Computed values

Hf₃Si₃As₂Te [Pnma] by DFT (r2SCAN) -> bulk modulus 118 GPa
AgMg₂GaSe₄ [Pmn2₁] by r2SCAN+rVV10 -> density 4.44 g/cm³, energy above competing phases 18 meV/atom, cohesive energy 3.56 eV/atom
(101̄0) YCo₄B surface [P6/mmm] by DFT (r2SCAN) -> surface energy 2.1 J/m2
MgNi₂O₃(O₂) [Cmcm] by DFT (r2SCAN) -> shear modulus 34 GPa, Young's modulus 90 GPa
OsIr3Pt4Si4 [P-43m] by OFR2 -> volume 15 Å³/atom
MnRh₂Al₄ [R3̄m] by DFT (r2SCAN) -> formation energy -0.8 eV/atom
FeMoO4Cl [P4/nmm] by r2SCAN+U+rVV10 -> net magnetic moment 0.0 μB/atom
SnSiO₄ [Cc] by DFT (r2SCAN) -> volume 10 Å³/atom
(101̄0) C14 CeOs₂ surface [P6₃/mmc] by DFT (r2SCAN) -> surface energy 2.2 J/m2
(1 1 1) TaW₃ surface [Fm3̄m] by r2SCAN+rVV10 -> surface energy 4.2 J/m2
(0001) ScPt₉In₄ surface [P6₃/mmc] by the study of adsorption in HSE06 (starting from r2SCAN's structures) -> adsorption energy of H by HSE06 -0.74 eV, adsorption energy of S by HSE06 -1.42 eV, adsorption energy of H less that of S by HSE06 0.69 eV
TaPtAl [F4̄3m] by hybrid DFT (HSE06) -> calculated band gap 1.2 eV